crystal  case  theory  remark  E(+1/0) − E_V, with E_V of ZnO [eV]  E(+1/-1) − E_V, with E_V of ZnO [eV]
interstitial H near the interface of amorphous Al2O3 on ZnO(11-20)  1.8 Å inside a-Al2O3 from interface 1, coordinated by 1 O (q = +1) or 1 Al (q = -1)  DFT-r2SCAN  one site in one model; one charge is only metastable; not converged with the cell's size; the same calculation in HSE06 missed its lab check  4.42  2.62